formula; space group; functional; ρ_calc [g/cc]; energy above the lowest-energy combination of other phases [meV per atom]; E_coh per atom [eV atom⁻¹]
Sr7Co6O19; P2/c; r2SCAN; 5.55; 10; 5.05